At the r²SCAN level, a Gd3Si5 contact to Si(110), with Sr segregation shows a γ_int of 0.595 J/m2.
At the r2SCAN+rVV10 level, Pm-3n W(100) on P42/nmc HfO2(001) (remark: this method failed a lab check: work of separation) shows a work of interfacial separation of 2.74 J/m2.
At the a dielectric-dependent hybrid with spin–orbit coupling level, SrSnO3/BiAl0.25Sc0.75O3 (substrate: AgNbO3(001)) (remark: this method failed a lab check: barrier for electrons) shows an electron barrier from SrSnO3 into BiAl0.25Sc0.75O3 of 0.474 eV.
At the r2SCAN+rVV10 level, R-3m Ca2Pt3O8(0001) on P-3m1 MgCl2(0001) shows a work of interfacial separation of 0.288 J/m2, a shortest distance across the interface of 3.15 angstrom and an interfacial dipole of -0.0791 eV.
According to r2SCAN+rVV10 with HSE06 band edges, a Sr2B2O5(101) (P2_1/c)/TaON(100) (P2_1/c) heterostructure has a hole barrier from Sr2B2O5 into TaON of 1.68 eV and an electron barrier from TaON into Sr2B2O5 of 4.77 eV.
According to r2SCAN+rVV10 with HSE06 band edges, Mo0.75W0.25S2 on MoSTe (remark: this method failed a lab check: barrier for holes) has a hole barrier from MoSTe into Mo0.75W0.25S2 of 1.34 eV.
According to HSE06 with r2SCAN's spin-orbit shift, a vertical Bi2Te3/SnSe2 heterostructure of monolayers has a theoretical Eg(SnSe2) of 1.45 eV.
At the r2SCAN+rVV10 level, Al(100) (Fm-3m)/FeP2(101) (Pnnm) (remark: this method failed a lab check: work of separation) shows a work of interfacial separation of 2.73 J/m2.
At the r2SCAN+rVV10 level, YSi2(001) (I4_1/amd)/CaS(100) (Fm-3m) (remark: this method failed a lab check: work of separation) shows a work of interfacial separation of 0.591 J/m2.
According to r2SCAN with HSE06 band edges, a W3Lu electrode on amorphous ZrO2 (remark: a learned potential made the glass; doubtful) has a hole injection barrier of 4.32 eV.
At the r2SCAN+rVV10 with HSE06 band edges level, a vertical HfSe3/SiH heterostructure of monolayers (remark: this method failed a lab check: barrier for holes) shows a hole barrier from SiH into HfSe3 of 0.159 eV.
At the r2SCAN+rVV10 level, MgCl2 on PtTe2 shows a binding energy per unit area of 10.1 meV/Å^2, a vdW gap width of 3.70 angstrom and an interfacial dipole of -0.141 eV.
According to r2SCAN+rVV10, Ca4As2O(101) (I4/mmm)/Mg3Sb2(01-11) (P-3m1), lattice match 2 has a work of interfacial separation of 1.05 J/m2, a shortest distance across the interface of 1.94 angstrom and an interfacial dipole of -1.75 eV.
According to r2SCAN+rVV10, TaSb2(20-1) (C2/m)/Ge2Sb2Te5(0001) (P-3m1) (remark: this method failed a lab check: work of separation) has a work of interfacial separation of 0.367 J/m2.
At the r2SCAN+rVV10 level, WSi2(001) (I4/mmm)/Ga2Te5(101) (I4/m), lattice match 3 (remark: this method failed a lab check: work of separation) shows a work of interfacial separation of 1.09 J/m2.
According to r2SCAN+rVV10, Y3Ge5(010) (Fdd2)/Cu(110) (Fm-3m), lattice match 2 has a work of interfacial separation of 2.17 J/m2, a shortest distance across the interface of 2.34 angstrom and a work function of Y3Ge5 minus that of Cu of -0.988 eV.
According to r2SCAN+rVV10 with HSE06 band edges, a TiO2(110) (P4_2/mnm)/4H SiC(10-10) heterostructure has a hole barrier from TiO2 into SiC of -1.33 eV and an electron barrier from SiC into TiO2 of -1.10 eV.
At the r2SCAN+rVV10 level, Pm-3m ZrRu(110) on Ia-3 Gd2O3(110) shows a shortest distance across the interface of 2.11 angstrom and an interfacial dipole of 2.65 eV.
According to r2SCAN+rVV10, CuGaSe2(110) (I-42d)/TbNiSb(110) (F-43m) has a work of interfacial separation of 1.33 J/m2, a shortest distance across the interface of 2.28 angstrom and an interfacial dipole of 1.18 eV.
According to r2SCAN+rVV10, Fm-3m Ag(111) on R-3m Ba3Nb2O8(0001) (remark: this method failed a lab check: work of separation) has a work of interfacial separation of 0.379 J/m2.
At the r2SCAN+rVV10 level, NbB2(0001) (P6/mmm)/PbTiO3(100) (Pm-3m) (remark: this method failed a lab check: work of separation) shows a work of interfacial separation of 3.00 J/m2.
At the r2SCAN+rVV10 level, TaSb2(001) (C2/m)/ZnO(11-20) (P6_3mc) shows a shortest distance across the interface of 1.98 angstrom and an interfacial dipole of -0.851 eV.
At the r2SCAN+rVV10 level, Pb(111) in contact with VN(110) shows a work of separation (WoS) of 1.56 J/m2, a min(W_sep, 2γ_metal) of 0.931 J/m2, a wetting angle of 0 deg and an interfacial spacing d of 2.33 angstrom.
At the r2SCAN+rVV10 level, La3TaO7(110) (Cmcm)/KLuS2(0001) (R-3m) shows a work of interfacial separation of 1.82 J/m2, a shortest distance across the interface of 2.49 angstrom and an interfacial dipole of 2.62 eV.